- Pca2_1 Hf0.5Zr0.5O2 (111) slab in vacuum (5 cation layers), polarized along c, alternating planes of hafnium and zirconium, F⁻ attached to the positive face and fluorine substituted for oxygen on the negative face, 2 of each per 45 Å²: one-shot HSE06 on r2SCAN+rVV10 orbitals and geometries (remark: not checked against measurements; the k-mesh can miss a band edge) Eea (positively polarised face) 1.84 eV